DFT results

Q: What does ωB97M-V//ωB97X-D3(BJ) give for the gas-phase dissociation Mo(NtBu)Br2⁺ → Mo(NtBu)Br⁺ + Br (remark: not checked against measurements)?
A: The dissociation energy at 0 K is 2.93 eV.

Q: What does ωB97M-V//ωB97X-D3(BJ) give for the gas-phase dissociation Zr(SiH3)(OMe)3⁺ → Zr(OMe)3 + SiH3⁺ (remark: not checked against measurements)?
A: The dissociation energy at 0 K is 2.89 eV.

Task: estimate the ωB97M-V//ωB97X-D3(BJ) result for loss of neutral NH2 from gas-phase Sn(NH2)⁺ to give Sn⁺ (remark: not checked against measurements).
Answer: dissociation energy at 0 K 3.48 eV

Task: estimate the ωB97M-V//ωB97X-D3(BJ) result for removal of a neutral NH2 fragment from SiF2(NH2)2⁺ in vacuum to leave SiF2(NH2)⁺ (remark: not checked against measurements).
Answer: dissociation energy at 0 K 2.80 eV

Task: estimate the ωB97M-V//ωB97X-D3(BJ) result for Al(SH)2⁺ → SH⁺ + Al(SH) (gas phase) (remark: not checked against measurements).
Answer: dissociation energy at 0 K 5.48 eV

Q: What does ωB97M-V//ωB97X-D3(BJ) give for the gas-phase dissociation InH2(NMe2)⁻ → InH2⁻ + NMe2 (remark: not checked against measurements)?
A: The dissociation energy at 0 K is 1.77 eV.

Q: What does ωB97M-V//ωB97X-D3(BJ) give for the gas-phase dissociation RhMe(CO)4⁺ → Rh(CO)4⁺ + CH3 (remark: not checked against measurements)?
A: The dissociation energy at 0 K is 0.80 eV.

Q: What does ωB97M-V//ωB97X-D3(BJ) give for the gas-phase dissociation SiMe(OSiH3)⁺ → SiMe + SiH3O⁺ (rearranged) (remark: not checked against measurements)?
A: The dissociation energy at 0 K is 3.64 eV.

Task: estimate the ωB97M-V//ωB97X-D3(BJ) result for the gas-phase dissociation MoSCl2⁻ → MoSCl + Cl⁻ (remark: not checked against measurements).
Answer: dissociation energy at 0 K 3.09 eV

Task: estimate the ωB97M-V//ωB97X-D3(BJ) result for the gas-phase release of a singly charged chlorine cation from WSCl3⁺ to form WSCl2 (remark: not checked against measurements; a ground state's spin is unsure).
Answer: dissociation energy at 0 K 8.94 eV

Q: What does ωB97M-V//ωB97X-D3(BJ) give for the reaction TaS⁺(g) → Ta(g) + S⁺(g) (remark: not checked against measurements; includes a large, rough spin-orbit shift; a ground state's spin is unsure; an atom's spin-orbit lowering may be too small)?
A: The dissociation energy at 0 K is 7.98 eV.

Task: estimate the ωB97M-V//ωB97X-D3(BJ) result for the gas-phase dissociation MoCp2F⁺ → MoCpF⁺ + Cp (remark: not checked against measurements).
Answer: dissociation energy at 0 K 4.01 eV

Q: What does ωB97M-V//ωB97X-D3(BJ) give for the reaction WF3⁺(g) → WF2⁺(g) + F(g) (remark: not checked against measurements; includes a large, rough spin-orbit shift; a ground state's spin is unsure; spin-contaminated)?
A: The dissociation energy at 0 K is 5.49 eV.

Q: What does ωB97M-V//ωB97X-D3(BJ) give for the gas-phase dissociation Hf(NMe2)2(OH)2⁺ → Hf(NMe2)2(OH) + OH⁺ (remark: not checked against measurements)?
A: The dissociation energy at 0 K is 11.60 eV.

Task: estimate the ωB97M-V//ωB97X-D3(BJ) result for the gas-phase release of a singly charged chlorine cation from TiCl4⁺ to form TiCl3 (remark: not checked against measurements).
Answer: dissociation energy at 0 K 5.28 eV

Task: estimate the ωB97M-V//ωB97X-D3(BJ) result for the gas-phase dissociation InMe(hfac)⁻ → InMe⁻ + hfac (hfac: hexafluoroacetylacetonato) (remark: not checked against measurements).
Answer: dissociation energy at 0 K 4.94 eV